## ordered Mg0.5Zn0.5O (#156), substitutional aluminum impurity at the zinc site (site 1 of 3), 16.7% Al doping
DFT-r2SCAN results
unit-cell parameter a: 3.238 Å
lattice parameter c: 15.90 Å
mean dopant–neighbour distance over the 4 closest atoms: 1.864 Å
per-atom volume change ΔV/V0: 1.714 %

## ScAgZrS4 (#74)
DFT-HSE06 results
unit-cell parameter a: 7.584 Å
unit cell dimension b: 7.611 Å
lattice parameter c: 10.75 Å
density: 3.986 g cm⁻³
avg. NN distance rNN: 2.531 Å
mean interatomic distance between zirconium and its 6 nearest neighbouring atoms: 2.569 Å